When the (110) surface of zinc-blende InSb (space group F-43m) (9.2 Å film) is calculated with rev-vdW-DF2, the ionization potential is 4.71 eV. When the (110) surface of InSb (F-43m) is measured, the ionisation energy is 4.77 eV (single crystal, (110) face, 300 K, p-type, 5e14 cm-3, photoelectric emission). We ran HSE06@PBE on the (010) surface of Cd3ZnSe2Te2 (space group Cm) (6.6 Å film) and found that its computed minimum vertical band gap is 2.185 eV.